[BEEF-vdW] YInSe₃ (space group #11), (010) facet, slab thickness = 8.3 Å: electron affinity = 4.38 eV
[SOGGA] Sr₂ZnPAs (space group #11), (100) facet, slab thickness = 7.0 Å: electron affinity = 2.63 eV
[MS-B86bl] L-Mg₂NF, (001) facet, slab thickness = 10.0 Å: electron affinity = 1.81 eV
[SCAN+rVV10] In2Al3Sb5 (space group Imm2), (100) surface, 8.9 Å film: electron affinity = 3.99 eV
[DFT (PBEsol)] CuPbAsO₄ (space group #2), (001) facet, slab thickness = 15.0 Å: electron affinity = 4.82 eV
[r²SCAN+rVV10] InGa3N4 (space group I-42m), (100) surface, 11.6 Å film: electron affinity = 3.94 eV
[r²SCAN+rVV10] ordered Cd₀.₅Zn₀.₅O (space group #33), (100) facet, slab thickness = 11.8 Å: electron affinity = 4.99 eV
[revTPSS] Na₄HgP₂ (space group #166), (112̄0) facet, slab thickness = 9.9 Å: electron affinity = 2.49 eV
[hybrid DFT (HSE06)] AgMnO₂ (space group #12), (010) facet, slab thickness = 8.6 Å (remark: not the ground state): electron affinity = 3.24 eV
[HSE03] GdPdSb, (101̄0) slab, ca. 8 Å thick, outermost palladium exchanged for nickel (remark: doubtful): electron affinity = 4.30 eV
[DFT (LDA)] NaH3O2 (space group Pbca), sheet, 1 layer: electron affinity = 1.63 eV
[hybrid DFT (HSE06)] La2NSeF (space group C2/m), (110) surface, 15.1 Å film: electron affinity = 1.88 eV